With PBEsol, we obtain for stannite-type Cu2CdGeTe4 a ΔH_f of -0.03 eV atom⁻¹. With PBEsol, we obtain for ordered In0.5Sc0.5N (space group P3m1) a longitudinal wave velocity of the polycrystalline aggregate of 6.526 km s⁻¹, an aggregate shear-wave velocity V_S of 3.321 km s⁻¹ and a θ_D^el of 460.8 K. Calculations on B7N3As2Sb2 (space group R3m) with r2SCAN yield a density of states N(E) averaged over approximately E_F ± 0.4 eV of 0.094 states/eV per atom. Calculations on Fe3Co2Al3 (space group R3m) with BEEF-vdW (remark: doubtful: it includes the strain energy of another functional's geometry) yield a ΔH_f of -0.33 eV atom⁻¹. Calculations on ordered VSi0.5Ge0.5 (space group Fm-3m) (pressure: 12 GPa) with SCAN yield a density of states N(E) averaged over approximately E_F ± 0.2 eV of 0.998 states/eV per atom and an average Fermi velocity of 3.379 10⁵ m/s. Calculations on Mn5Fe2Pt7 (space group P4/mmm) with r2SCAN (remark: not the ground state) yield a magnetization M of 2.15 μB/atom. Calculations on Zr3TaC2N2 (space group R-3m) ((0001) biaxial strain, ε = -1%) with PBEsol yield an atomic volume of 11.7 Å^3/atom. With TM, we obtain for Sc2TiN3 (space group Cmmm) a calculated band gap E_g of 0.00 eV. With r2SCAN, we obtain for Pt5PdZn4 (space group P4/mmm) a ΔH_f of -0.52 eV atom⁻¹. With HSE06+D3, we obtain for C6H3Cl3 (space group C2/c) (at 2 GPa) a calculated band gap E_g of 4.44 eV. Calculations on ordered ZrS0.4Se0.8Te0.8 (space group P3m1) (in the Pt5S2Se4Te4 lattice) with rev-vdW-DF2 yield a density of states N(E) averaged over approximately E_F ± 0.4 eV of 0.344 states/eV per atom. With vdW-DF-cx, we obtain for TiMoN2 (space group P6_3/mmc) (applied [1-100]–[0001] shear of +2.25%) a density of states N(E) averaged over approximately E_F ± 0.2 eV of 0.434 states/eV per atom. With r2SCAN, we obtain for SrCaNb2O6 (space group Pmn21) (+2.25% uniaxial strain along [010]) a density of states N(E) averaged over approximately E_F ± 0.4 eV of 0.304 states/eV per atom, an E(ε) − E(0) of 3.304 meV atom⁻¹ and a stress along the uniaxial loading direction (positive for tension) of 3.972 GPa. Calculations on ordered EuS0.5Te0.5 (space group P4/mmm) with PBEsol yield an atomic volume of 28.2 Å^3/atom. Calculations on MnPt5 (space group Amm2) with PBEsol (remark: doubtful: a missing or small moment may come from starting with too little spin, or none) yield a magnetization M of 0.00 μB/atom. Calculations on LiScTaCoCu2Al3 (space group Pm) (+0.8% biaxial strain in the (001) plane) with r2SCAN yield a density of states N(E) averaged over approximately E_F ± 0.2 eV of 0.648 states/eV per atom, an E(ε) − E(0) of 0.863 meV atom⁻¹ and an average in-plane stress (tensile positive) of 1.094 GPa.